First-principles data

formula & system & method & remark & min E$_{seg}$ vs. substitutional solute in bulk W (E$_{seg}$ < 0: segregation favored) [eV] \\
\hline
Al at the Σ5 (310)[001] symmetric tilt grain boundary in bcc W & one solute atom per 0.79 nm² & r2SCAN & this method missed its lab check & -0.42 \\